Calculated properties

Formula	Symmetry	Method	Remark	E_f [eV atom⁻¹]
La5Mg4Ca	P4/mmm	r2SCAN meta-GGA	-	-0.08
SnSc3O	P4/mbm	BEEF-vdW	doubtful: it includes the strain energy of another functional's geometry	-1.51
Al5NiY	P4/mmm	PET-OMat-S (machine-learned potential)	-	-0.46
Ni3PdB2	Fmm2	DFT (PBEsol)	-	-0.24
SnK2SeTe	P21/m	r²SCAN+rVV10	-	-0.96
beta-CuRbC2	-	PET-OMat-S (machine-learned potential)	-	0.22
Hg3Pd6Mg3LaSr2	F222	r2SCAN meta-GGA	-	-0.59
Ba2Mg2Au2Si3Ge	C2	MS2	doubtful: it includes the strain energy of another functional's geometry	-0.44